InGaZnO₄ with an amorphous structure, In atom (neighbours O at 2.10, 2.12, 2.12, 2.17 and 2.18 Å; nearest metal Ga at 3.26 Å; 2.5 Å from the defect) at interstitial H (charge +1; as a hydroxyl; nearest metals Ga at 2.4 Å, Ga at 2.5 Å, In at 2.5 Å, In at 2.6 Å and Zn at 3.3 Å) / LAK on r²SCAN geometries (remark: such values missed their lab check, which had only other elements; a learned potential made the glass) / quadrupole coupling C_Q of ¹¹⁵In 262 MHz / field-gradient asymmetry η 0.07
a-In–Ga–Zn–O with cation ratio In:Ga:Zn = 3:1:1, In atom (bonded to 5 O; 3.54 Å from the defect) at an O vacancy holding two H (charge +2; as one H on metal and a hydroxyl; the missing O was bonded to 3 In; nearest metals In at 1.8 Å, In at 2.5 Å, In at 2.7 Å, Zn at 3.3 Å and In at 3.5 Å) / r2SCAN meta-GGA (remark: such values missed their lab check, which had only other elements; a learned potential made the glass) / quadrupole coupling C_Q of ¹¹⁵In -257 MHz / field-gradient asymmetry η 0.87
amorphous In-Ga oxide (In:Ga = 2:1), In atom (bonded to 6 O; 2.57 Å from the defect) at interstitial H (charge -1; as a hydroxyl; nearest metals Ga at 2.4 Å, In at 2.6 Å, In at 2.6 Å, Ga at 2.8 Å and In at 2.9 Å) / LAK on r²SCAN geometries (remark: such values missed their lab check, which had only other elements; a learned potential made the glass; metals trap two of the electrons, and in HSE06 such forms are almost never as stable as charge +1) / quadrupole coupling C_Q of ¹¹⁵In -87 MHz
a-In–Ga–Zn–O with cation ratio In:Ga:Zn = 4:1:1, In atom (bonded to 6 O at 2.11 to 2.46 Å), defect-free, quenched sample 3 / HSE06 on r²SCAN geometries (remark: such values missed their lab check, which had only other elements; a learned potential made the glass) / quadrupole coupling C_Q of ¹¹⁵In 274 MHz
amorphous In-Ga-Zn oxide (In:Ga:Zn = 4:2:3), In atom (bonded to 6 O at 2.13 to 2.35 Å), defect-free, quenched sample 5 / LAK on r²SCAN geometries (remark: such values missed their lab check, which had only other elements; a learned potential made the glass) / quadrupole coupling C_Q of ¹¹⁵In -145 MHz
In₂O₃ with an amorphous structure, In atom (bonded to 5 O; to 6 O without the defect; 2.47 Å from the defect) at an O vacancy holding one H (charge -1; as H on metal; the missing O was bonded to 3 In; nearest metals In at 2.1 Å, In at 2.4 Å, In at 2.5 Å, In at 3.2 Å and In at 3.6 Å) / r2SCAN meta-GGA (remark: such values missed their lab check, which had only other elements; a learned potential made the glass; it may ionize in a larger cell; metals trap two of the electrons, and in HSE06 such forms are almost never as stable as charge +1; includes a lasting rearrangement of the glass; the sign means little, as η is near 1) / quadrupole coupling C_Q of ¹¹⁵In -233 MHz / field-gradient asymmetry η 0.95
a-In–Ga–Zn–O with cation ratio In:Ga:Zn = 1:3:2, In atom (bonded to 5 O at 2.08 to 2.21 Å), defect-free, quenched sample 7 / r²SCAN with semicore states (remark: such values missed their lab check, which had only other elements; a learned potential made the glass) / quadrupole coupling C_Q of ¹¹⁵In 279 MHz
a-In–Ga–Zn–O with cation ratio In:Ga:Zn = 2:1:1, In atom (bonded to 5 O; to 6 O without the defect; 3.22 Å from the defect) at interstitial H (charge +1; as a hydroxyl; nearest metals Ga at 2.5 Å, In at 2.6 Å, In at 2.6 Å, Zn at 2.8 Å and In at 2.9 Å) / HSE06 on r²SCAN geometries (remark: such values missed their lab check, which had only other elements; a learned potential made the glass) / quadrupole coupling C_Q of ¹¹⁵In 414 MHz
a-In–Ga–Zn–O with cation ratio In:Ga:Zn = 5:1:3, In atom (neighbours O at 2.10, 2.23, 2.24, 2.30 and 2.35 Å; H at 1.85 Å; nearest metal In at 3.12 Å; 1.85 Å from the defect) at an O vacancy holding one H (charge +1; as H on metal; the missing O was bonded to 3 In and 1 Zn; nearest metals In at 2.0 Å, In at 2.4 Å, In at 2.5 Å, Zn at 2.9 Å and In at 3.4 Å) / LAK on r²SCAN geometries (remark: such values missed their lab check, which had only other elements; a learned potential made the glass; the structure isn't a minimum in HSE06) / quadrupole coupling C_Q of ¹¹⁵In -269 MHz / field-gradient asymmetry η 0.32
a-In–Ga–Zn–O with cation ratio In:Ga:Zn = 10:1:1, In atom (bonded to 5 O and 1 H; to 5 O without the defect; 1.98 Å from the defect) at interstitial H (charge -1; as H on metal; nearest metals In at 1.9 Å, In at 2.0 Å, Ga at 2.8 Å, Ga at 3.0 Å and In at 3.1 Å) / HSE06 on r²SCAN geometries (remark: such values missed their lab check, which had only other elements; a learned potential made the glass; usually not the lowest form at this charge) / quadrupole coupling C_Q of ¹¹⁵In 179 MHz
amorphous In-Ga-Zn oxide (In:Ga:Zn = 2:2:1), In atom (bonded to 6 O; 2.68 Å from the defect) at interstitial H (charge +1; as a hydroxyl; nearest metals In at 2.6 Å, Ga at 2.6 Å, In at 2.7 Å, Ga at 2.7 Å and Ga at 3.0 Å) / r2SCAN meta-GGA (remark: such values missed their lab check, which had only other elements; a learned potential made the glass; the sign means little, as η is near 1) / quadrupole coupling C_Q of ¹¹⁵In -156 MHz / field-gradient asymmetry η 0.93
amorphous In-Zn oxide (In:Zn = 1:3), In atom (bonded to 5 O; 3.88 Å from the defect) at an O vacancy holding one H (charge -1; as H on metal; the missing O was bonded to 1 In and 3 Zn; nearest metals In at 1.4 Å, Zn at 1.8 Å, Zn at 2.1 Å, Zn at 2.7 Å and Zn at 3.3 Å) / LAK on r²SCAN geometries (remark: such values missed their lab check, which had only other elements; a learned potential made the glass; it may ionize in a larger cell; metals trap two of the electrons, and in HSE06 such forms are almost never as stable as charge +1) / quadrupole coupling C_Q of ¹¹⁵In -218 MHz
amorphous In-Ga-Zn oxide (In:Ga:Zn = 3:1:2), In atom (bonded to 4 O; 3.06 Å from the defect) at interstitial H (charge -1; as a hydroxyl; nearest metals In at 2.6 Å, In at 2.7 Å, In at 3.0 Å, In at 3.0 Å and In at 3.1 Å) / HSE06 on r²SCAN geometries (remark: such values missed their lab check, which had only other elements; a learned potential made the glass; the structure isn't a minimum in HSE06; it may ionize in a larger cell; metals trap two of the electrons, and in HSE06 such forms are almost never as stable as charge +1; includes a lasting rearrangement of the glass) / quadrupole coupling C_Q of ¹¹⁵In -504 MHz
a-InGaO (In:Ga = 1:1), In atom (bonded to 5 O at 2.06 to 2.27 Å), defect-free, quenched sample 4 / r²SCAN with semicore states (remark: such values missed their lab check, which had only other elements; a learned potential made the glass; the sign means little, as η is near 1) / quadrupole coupling C_Q of ¹¹⁵In -141 MHz
amorphous In-Zn oxide (In:Zn = 2:1), In atom (bonded to 6 O; 3.16 Å from the defect) at interstitial H (charge +1; as a hydroxyl; nearest metals In at 2.6 Å, Zn at 2.6 Å, In at 2.7 Å, In at 3.1 Å and In at 3.2 Å) / LAK on r²SCAN geometries (remark: such values missed their lab check, which had only other elements; a learned potential made the glass; includes a lasting rearrangement of the glass; the sign means little, as η is near 1) / quadrupole coupling C_Q of ¹¹⁵In -285 MHz
a-In–Ga–Zn–O with cation ratio In:Ga:Zn = 2:3:1, In atom (bonded to 5 O; 3.41 Å from the defect) at interstitial H (charge +1; as a hydroxyl; nearest metals Ga at 2.4 Å, Zn at 2.8 Å, In at 2.8 Å, In at 3.4 Å and In at 3.5 Å) / HSE06 on r²SCAN geometries (remark: such values missed their lab check, which had only other elements; a learned potential made the glass) / quadrupole coupling C_Q of ¹¹⁵In -311 MHz
a-In–Ga–Zn–O with cation ratio In:Ga:Zn = 3:2:1, In atom (neighbours O at 2.10, 2.16, 2.17 and 2.21 Å; H at 1.81 Å; nearest metal In at 3.26 Å; 1.81 Å from the defect) at an O vacancy holding two H (charge 0; as two H on metals; the missing O was bonded to 2 In, 1 Ga and 1 Zn; nearest metals Zn at 1.9 Å, Ga at 2.1 Å, In at 2.5 Å, In at 3.1 Å and In at 3.6 Å) / r2SCAN meta-GGA (remark: such values missed their lab check, which had only other elements; a learned potential made the glass) / quadrupole coupling C_Q of ¹¹⁵In 364 MHz / field-gradient asymmetry η 0.43
a-In–Ga–Zn–O with cation ratio In:Ga:Zn = 1:1:2, In atom (bonded to 6 O at 2.12 to 2.35 Å), defect-free, quenched sample 6 / HSE06 on r²SCAN geometries (remark: such values missed their lab check, which had only other elements; a learned potential made the glass) / quadrupole coupling C_Q of ¹¹⁵In -235 MHz
a-In–Ga–Zn–O with cation ratio In:Ga:Zn = 1:3:6, In atom (neighbours O at 2.03, 2.17, 2.26 and 2.32 Å; H at 1.76 Å; nearest metal Zn at 3.38 Å; 1.76 Å from the defect) at an O vacancy holding one H (charge -1; as H on metal; the missing O was bonded to 2 In, 1 Ga and 1 Zn; nearest metals In at 2.0 Å, Zn at 2.0 Å, Ga at 2.5 Å, In at 2.6 Å and Zn at 3.1 Å) / r2SCAN meta-GGA (remark: such values missed their lab check, which had only other elements; a learned potential made the glass; the structure isn't a minimum in HSE06; metals trap two of the electrons, and in HSE06 such forms are almost never as stable as charge +1; includes a lasting rearrangement of the glass) / quadrupole coupling C_Q of ¹¹⁵In -414 MHz / field-gradient asymmetry η 0.36
amorphous In-Ga oxide (In:Ga = 3:1), In atom (bonded to 6 O at 2.12 to 2.28 Å), defect-free, quenched sample 3 / LAK on r²SCAN geometries (remark: such values missed their lab check, which had only other elements; a learned potential made the glass) / quadrupole coupling C_Q of ¹¹⁵In 219 MHz
amorphous In-Zn oxide (In:Zn = 5:1), In atom (bonded to 6 O at 2.05 to 2.38 Å), defect-free, quenched sample 1 / HSE06 on r²SCAN geometries (remark: such values missed their lab check, which had only other elements; a learned potential made the glass) / quadrupole coupling C_Q of ¹¹⁵In -291 MHz
a-InZnO (In:Zn = 1:2), In atom (bonded to 5 O at 2.08 to 2.18 Å), defect-free, quenched sample 2 / r²SCAN with semicore states (remark: such values missed their lab check, which had only other elements; a learned potential made the glass) / quadrupole coupling C_Q of ¹¹⁵In 153 MHz
a-In–Ga–Zn–O with cation ratio In:Ga:Zn = 2:1:2, In atom (bonded to 5 O; 2.65 Å from the defect) at an O vacancy holding two H (charge +2; as one H on metal and a hydroxyl; the missing O was bonded to 3 In and 1 Ga; nearest metals Ga at 1.8 Å, In at 2.3 Å, In at 2.5 Å, In at 2.5 Å and Ga at 3.6 Å) / LAK on r²SCAN geometries (remark: such values missed their lab check, which had only other elements; a learned potential made the glass) / quadrupole coupling C_Q of ¹¹⁵In 297 MHz
a-InGaO (In:Ga = 1:5), In atom (bonded to 5 O; 3.50 Å from the defect) at an O vacancy holding one H (charge -1; as H on metal; the missing O was bonded to 3 Ga; nearest metals Ga at 1.9 Å, Ga at 2.0 Å, Ga at 2.6 Å, Ga at 3.2 Å and Ga at 3.4 Å) / LAK on r²SCAN geometries (remark: such values missed their lab check, which had only other elements; a learned potential made the glass; metals trap two of the electrons, and in HSE06 such forms are almost never as stable as charge +1) / quadrupole coupling C_Q of ¹¹⁵In -273 MHz